According to r²SCAN+rVV10, tetragonal P42/nmc Hf0.5Zr0.5O2 with Ho substituting 18.8% of the cation sites and charge-compensating vacancies on 4.69% of the O sites (zero external stress, random alloy modelled by one Hf13Zr13Ho6O61 SQS) (remark: the tetragonal cell is distorted, and is tetragonal only on average; nearer to cubic than to tetragonal) has an average Bader charge of Ho of 2.22 e, an average Bader charge of Hf of 2.73 e, an average Bader charge of Zr of 2.69 e and an average Bader charge of O of -1.37 e.